Cs$_{2}$F$_{12}$Hg$_{3}$Y in R-3m, rhombohedral
functional: r²SCAN
plasma energy ħω_p: 1.32 eV
Fermi-surface rms average of v$_{F}$: 2.86 ×10⁵ m/s
λ × ρ$_{0}$: 81.3 ×10⁻¹⁶ Ω m²
ω$_{p}$,min: 0.04 eV
largest principal plasma frequency: 1.61 eV
ρ$_{0λ}$ along the best axis: 54.2 ×10⁻¹⁶ Ω m²

CuMnO$_{6}$Pt in C2/c, monoclinic
functional: r2SCAN+U
plasma energy ħω_p: 1.19 eV
Fermi-surface rms average of v$_{F}$: 1.57 ×10⁵ m/s
λ × ρ$_{0}$: 59.4 ×10⁻¹⁶ Ω m²
ω$_{p}$,min: 0.86 eV
largest principal plasma frequency: 1.58 eV
ρ$_{0λ}$ along the best axis: 36.7 ×10⁻¹⁶ Ω m²